According to DFT-HSE06, the (Fᵢ + Au_Si) complex in silicon (charge 0, spin 1, about Cs symmetry, nucleus: Au with 5 Si at 2.41 to 2.96 Å and 1 F at 2.50 Å, part of the defect, 2.41 Å from the atom with the most spin) (remark: the ground state is unsure) has an integrated spin magnetization in the atom's Voronoi volume of 0.265 electrons, a spin-up minus spin-down s occupation in the atom's PAW sphere of -0.016 electrons, a l = 1 component of the spin population in the atom's PAW sphere of 0.142 electrons and a d-projected spin magnetization within the atom's PAW sphere of 0.058 electrons.